Simulation summary

Calculations on W4SiSe7 (P-6m2, No. 187) (close pair) with r2SCAN+rVV10 yield a defect–defect interaction energy (negative if attractive) of -0.768 eV.